r²SCAN+SOC predicts that orthorhombic Cu2O4S (Fddd, orthorhombic) has a undoped Seebeck coefficient with scattering by density of states (900 K) of -884 μV/K.
HSE06+SOC gives tetragonal Ga2Te4Zn (P-42m, tetragonal) a undoped Seebeck coefficient with scattering by density of states (600 K) of -731 μV/K and a undoped Seebeck coefficient with scattering by density of states (900 K) of -498 μV/K.
r²SCAN+SOC predicts that trigonal Al4C4Hf (P-3m1, trigonal) (remark: The undoped crystal's own electrons and holes change the coefficient by 10 μV/K or more up to 10²¹ per cm³ at 300 K, up to 10²¹ at 600 K and up to 10²¹ at 900 K, and the second set's often at heavier doping and lower temperature too. Those values, of which some even have their sign reversed, hang on the overlap, and on giving electrons and holes the same relaxation time. r2SCAN can close a real gap. HSE06 gives these bands no gap) has a undoped Seebeck coefficient with scattering by density of states (300 K) of -38 μV/K, a undoped Seebeck coefficient with scattering by density of states (600 K) of -82 μV/K and a undoped Seebeck coefficient with scattering by density of states (900 K) of -95 μV/K.
r²SCAN+SOC gives RhSeF (P3m1) (remark: The undoped crystal's own electrons and holes change the coefficient by 10 μV/K or more up to 10¹⁸ per cm³ at 900 K, and the second set's often at heavier doping and lower temperature too. Those values hang on the gap, and on giving electrons and holes the same relaxation time. r2SCAN usually makes a gap too narrow. HSE06 gives these bands a gap of 1.67 eV) a undoped Seebeck coefficient with scattering by density of states (600 K) of 304 μV/K and a undoped Seebeck coefficient with scattering by density of states (900 K) of 218 μV/K.
r²SCAN+SOC predicts that tetragonal AlGa3P4 (I-42m, tetragonal) has a undoped Seebeck coefficient with scattering by density of states (900 K) of -141 μV/K.
HSE06+SOC gives monoclinic Se4SnTe (C2/m, monoclinic) a undoped Seebeck coefficient with scattering by density of states (300 K) of -298 μV/K, a undoped Seebeck coefficient with scattering by density of states (600 K) of -208 μV/K and a undoped Seebeck coefficient with scattering by density of states (900 K) of -172 μV/K.
HSE06+SOC gives tetragonal AlGeLa (I4_1md, tetragonal) a undoped Seebeck coefficient with scattering by density of states (300 K) of 24 μV/K, a undoped Seebeck coefficient with scattering by density of states (600 K) of 22 μV/K and a undoped Seebeck coefficient with scattering by density of states (900 K) of 19 μV/K.
r²SCAN+SOC gives monoclinic S2Sb (C2/m, monoclinic) a undoped Seebeck coefficient with scattering by density of states (600 K) of 116 μV/K and a undoped Seebeck coefficient with scattering by density of states (900 K) of -84 μV/K.
HSE06+SOC predicts that 1T-S2Zr has a undoped Seebeck coefficient with scattering by density of states (900 K) of 314 μV/K.
HSE06+SOC predicts that hexagonal AgAsSr (P6_3/mmc, hexagonal) has a undoped Seebeck coefficient with scattering by density of states (300 K) of -491 μV/K, a undoped Seebeck coefficient with scattering by density of states (600 K) of -285 μV/K and a undoped Seebeck coefficient with scattering by density of states (900 K) of -202 μV/K.
r²SCAN+SOC predicts that monoclinic O2Sb2Se3Sr2 (C2/m, monoclinic) (remark: The undoped crystal's own electrons and holes change the coefficient by 10 μV/K or more up to 10¹⁸ per cm³ at 900 K, and the second set's often at heavier doping and lower temperature too. Those values hang on the gap, and on giving electrons and holes the same relaxation time. r2SCAN usually makes a gap too narrow. HSE06 gives these bands a gap of 1.12 eV) has a undoped Seebeck coefficient with scattering by density of states (600 K) of 342 μV/K and a undoped Seebeck coefficient with scattering by density of states (900 K) of 271 μV/K.
r²SCAN+SOC predicts that tetragonal AsNiRh (P4/nmm, tetragonal) (remark: The undoped crystal's own electrons and holes change the coefficient by 10 μV/K or more up to 10²¹ per cm³ at 300 K, up to 10²¹ at 600 K and up to 10²¹ at 900 K, and the second set's often at heavier doping and lower temperature too. Those values, of which some even have their sign reversed, hang on the overlap, and on giving electrons and holes the same relaxation time. r2SCAN can close a real gap. HSE06 gives these bands no gap) has a undoped Seebeck coefficient with scattering by density of states (300 K) of -5 μV/K, a undoped Seebeck coefficient with scattering by density of states (600 K) of -12 μV/K and a undoped Seebeck coefficient with scattering by density of states (900 K) of -17 μV/K.